Si(100)-(2×1), with one NH2 and one H on each dimer, and every NH2 on the same side of the row, I atom (no bond to the surface; accepting 2 H bonds from N) of reacted SiH2I2 (split into H2ISi (on N) and I (with no bond to the surface)), coverage 0.85 per nm² / r2SCAN on r2SCAN+rVV10 geometries (remark: other products may be lower) / Bader charge of I (ground state) -0.67 e / Bader charge of I (with the core hole, counting its charge) 0.04 e / adsorbate's gain of Bader electrons with the core hole (which overstates the charge transfer) 0.23
beta-Ga2O3, Vac_{O}-Zr_{Ga}, Ga site of CN 6 (mean Ga–O 2.00 Å) plus O site of CN 4 (mean O–Ga 2.01 Å), net spin 1 μB at charge +2, 0 μB at charge +1, metastable at charges +2 and +1 / DD-r2SCAN (remark: one charge is never the lowest (negative U); the pair isn't bound at some charges; the host also self-traps holes; such barriers missed their lab check, and real ones can be far lower) / classical capture barrier from the configuration-coordinate curves (hole capture at charge +1) 0.80 eV / Marcus capture barrier (hole capture at charge +1) 0.65 eV
luzonite Ga0.75Al0.25As, point defect C_{Al}, ordered alloy / HSE06 hybrid DFT / distance from the C atom to its nearest neighbour, As (charge +1) 2.10 Å / displacement of the C atom from the lattice site (charge +1) 0.02 Å / distance from the C atom to its nearest neighbour, As (charge 0) 2.14 Å / displacement of the C atom from the lattice site (charge 0) 0.01 Å / distance from the C atom to its nearest neighbour, As (charge -1) 1.98 Å / displacement of the C atom from the lattice site (charge -1) 1.05 Å
CuAu-I ordered In0.5Ga0.5As in P-4m2, No. 115, point defect Si_{Ga}, In and Ga in alternate (001) planes (the real alloy is mostly random), charge +1, D2d symmetry, local vibrational mode: the 2nd highest of 2 / r2SCAN meta-GGA / isotope shift of the harmonic wavenumber (³⁰Si in place of ²⁸Si at the defect's Si) -9.5 cm-1